Computed values

[r²SCAN] amorphous In-Ga oxide (In:Ga = 1:5), Ga atom (bonded to 4 O; 3.78 Å from the defect) at an O vacancy (charge 0; the missing O was bonded to 1 In and 2 Ga; nearest metals Ga at 1.5 Å, In at 1.8 Å, Ga at 2.3 Å, Ga at 3.2 Å and Ga at 3.4 Å) (remark: such values missed their lab check; a learned potential made the glass): ⁷¹Ga C_Q = -21.2 MHz, electric-field-gradient (EFG) asymmetry η = 0.66
[HSE06 on r²SCAN geometries] amorphous gallium-zinc oxide (2:1 Ga:Zn), Ga atom (bonded to 5 O at 1.87 to 2.08 Å), melt-quench model no. 5, without defects (remark: such values missed their lab check; a learned potential made the glass): ⁷¹Ga C_Q = -20.3 MHz